{"compound": "WTaN", "space_group": "P4/nmm, No. 129", "system": "(001) facet", "method": "r2SCAN+rVV10", "E_surf [J m⁻²]": 1.86}
{"compound": "RuBaO4", "space_group": "P21/c, No. 14", "method": "a learned potential, on slabs that it relaxed and DFT didn't", "area-weighted surface energy of the Wulff shape (MLIP-relaxed slabs, no DFT relaxation) [J m⁻²]": 0.42, "area fraction of the dominant facet family in the Wulff shape (MLIP-relaxed slabs, no DFT relaxation) [%]": 37, "flatness of the equilibrium crystal shape from slabs relaxed with a machine-learning potential rather than DFT": 1.01, "elongation of the equilibrium crystal shape from slabs relaxed with a machine-learned potential rather than DFT": 1.31, "equilibrium morphology sphericity (slabs optimised by ML potential, not by DFT)": 0.90}
{"compound": "CoLaSi2", "space_group": "Cmcm, No. 63", "method": "r²SCAN", "density ρ [g/cm³]": 5.87, "decomposition energy (negative if stable) [meV/atom]": 26, "E_coh per atom [eV per atom]": 5.18, "density of states at the Fermi energy [per eV per atom]": 0.48}
{"compound": "Al6Sc4MgO16", "space_group": "C2, No. 5", "method": "r²SCAN", "E_f [eV per atom]": -3.38}
{"compound": "KCuMgSnS4", "space_group": "P31", "system": "(10-11) surface", "method": "r²SCAN", "E_surf [J m⁻²]": 0.42}
{"compound": "GaNi6Ge2Sb", "space_group": "Pmc21, No. 26", "method": "r²SCAN", "density ρ [g/cm³]": 8.69, "E_coh per atom [eV per atom]": 4.37, "density of states at the Fermi energy [per eV per atom]": 0.559}
{"compound": "AgK2Sb", "space_group": "Cmcm, No. 63", "system": "H at an interstitial site (H_i)", "method": "r2SCAN+rVV10, against HSE06's band edges", "donor level below the CBM [eV]": 0.73, "acceptor charge transition level referenced to the VBM [eV]": 0.96, "distance of the deepest charge transition level from the closer band edge [eV]": 0.73}
{"compound": "ScB3C3", "space_group": "Pmm2, No. 25", "method": "r²SCAN", "E_f [eV per atom]": -0.26}
{"compound": "SmPaO4", "space_group": "R-3m", "method": "r²SCAN", "E_f [eV per atom]": -3.99}
{"compound": "Al5Hf17Y4Ca6Sr2Te12", "space_group": "I4/mmm, No. 139", "method": "r²SCAN", "density ρ [g/cm³]": 7.62, "decomposition energy (negative if stable) [meV/atom]": 57, "E_coh per atom [eV per atom]": 5.05, "density of states at the Fermi energy [per eV per atom]": 0.51}
{"compound": "ScMn2Co2Ni2Sb3", "space_group": "I-4m2", "method": "r²SCAN", "remark": "the magnetic order is undecided", "net magnetic moment μ [μ_B/atom]": 1.02}
{"compound": "Ni5Zn3Mg7O15", "space_group": "P1, No. 1", "method": "r2SCANh", "remark": "the magnetic order is undecided", "net magnetic moment μ [μ_B/atom]": 0.00}
{"compound": "PtNi2Se4", "space_group": "R-3m, No. 166", "method": "r²SCAN", "bulk modulus B0 [GPa]": 50}
{"compound": "Na12C5N10", "space_group": "C2/m, No. 12", "method": "r²SCAN", "net magnetic moment μ [μ_B/atom]": 0.00}
{"compound": "Y2Mg3Ge3O12", "space_group": "I41/acd", "method": "r²SCAN", "net magnetic moment μ [μ_B/atom]": 0.00}
{"compound": "wolframite-type MoNiO4", "space_group": "P2/c, No. 13", "method": "r2SCAN+U+rVV10", "bulk modulus B0 [GPa]": 173}